compound & symmetry & system & functional & result \\
\hline
Mo1 Ta1 W1 & Fmm2, no. 42 & (010) surface, 11.5 Å thick & DFT-LDA & workfunction 4.52 eV \\
Al2 In1 N4 Sc1 & Pm, no. 6 & - & DFT (PBEsol) & density 4.510 g/cm^3; mean nearest-neighbour distance 1.944 Å; a-axis lattice constant 5.137 Å; b lattice parameter 3.292 Å; lattice constant c 5.874 Å; lattice angle β of the conventional cell 90.20 deg \\